{"formula": "AuPt", "sg": "R-3m, No. 166", "case": "neutral interstitial nitrogen atom (N_i), Au-rich limit, 32-atom supercell", "xc": "DFT-PBE", "remark": "doubtful: it includes the strain energy of another functional's geometry", "formation enthalpy [eV]": 2.52}
{"formula": "AlCdInO4", "sg": "R3m, No. 160", "case": "lead atom occupying an indium lattice site (PbIn), +1.5% biaxial strain in the (0001) plane (indexed on the ordered cell), 1 in 4", "xc": "DFT-PBEsol", "unit-cell edge length a [angstrom]": 3.370, "length of lattice vector c [angstrom]": 26.95, "mean distance between the dopant and its 6 nearest neighbours [angstrom]": 2.296, "atomic volume change ΔΩ/Ω_0 [%]": 1.169}
{"formula": "Ag3Au2Pt", "sg": "C2, No. 5", "xc": "DFT-PBEsol", "calculated E_gap [eV]": 0.00}
{"formula": "wurtzite aluminum arsenide", "case": "silicon atom occupying an aluminum lattice site (SiAl), 4.17% Si doping", "xc": "DFT (LDA)", "remark": "doubtful", "net μ_spin per cell [μ_B]": 0.123, "highest spin magnetic moment among all atomic sites [μ_B]": 0.021}
{"formula": "ZrTiN2", "sg": "R-3m", "case": "neutral N vacancy, 28-atom cell", "xc": "DFT (LDA)", "mean radial displacement of the defect's first coordination shell (positive outward) [angstrom]": 0.086, "maximum host-atom displacement [angstrom]": 0.121}
{"formula": "Al2CoNi (110) surface", "sg": "P4/mmm, No. 123", "case": "7.9-Å-thick slab", "xc": "DFT (LDA)", "surface energy γ [J/m^2]": 2.14}
{"formula": "LiCuBr2", "sg": "P-4m2", "case": "sheet, 1 layer", "xc": "PBE+D3(BJ)", "conduction band minimum below the vacuum level [eV]": 3.03}
{"formula": "Ga3In2N6Y", "sg": "P31m, No. 157", "xc": "HSE06@PBE", "calculated E_gap [eV]": 2.12}
{"formula": "rock-salt HfC", "sg": "Fm-3m", "case": "Zr substituting for Hf, 1 in 16", "xc": "optB88-vdW", "electronic density of states near the Fermi level (within about 0.4 eV) [states/eV per atom]": 0.141}
{"formula": "Al2Zn (10-10) surface", "sg": "P-3m1, No. 164", "case": "12.1-Å-thick slab", "xc": "DFT-PBE", "electronic density of states near the Fermi level (within about 0.2 eV) [states/eV per atom]": 0.349}
{"formula": "ordered InAl0.5Ga0.5S3", "sg": "P1, No. 1", "xc": "SCAN", "remark": "doubtful: it includes the strain energy of another functional's geometry", "mixing enthalpy with respect to Cc InGaS3 and Cc InAlS3 [meV atom⁻¹]": 0.478}
{"formula": "ordered InSbTe0.5Se2.5", "case": "two-dimensional crystal", "xc": "DFT-PBE", "remark": "doubtful", "conduction band minimum below the vacuum level [eV]": 4.91}
{"formula": "Cd4ZnTe5", "sg": "Cm", "xc": "DFT-r2SCAN", "unit-cell edge length a [angstrom]": 7.917, "unit-cell parameter b [angstrom]": 4.571, "length of lattice vector c [angstrom]": 18.92}
{"formula": "VSi3C4", "sg": "P3m1", "case": "(11-20) surface, 7.8 Å film", "xc": "DFT-PBE", "magnetization M [μB per atom]": 0.02}
{"formula": "ordered Al0.5In0.5P0.5As0.25Sb0.25", "sg": "Pmm2, No. 25", "xc": "DFT-PBE", "m_e* [m₀]": 0.07}
{"formula": "zircon-type hafnium silicate (110) surface", "case": "7.0-Å-thick slab", "xc": "PBE0@PBE", "calculated E_gap [eV]": 6.85, "measured": "bulk HfSiO4 (amorphous): band gap = 6.0 eV"}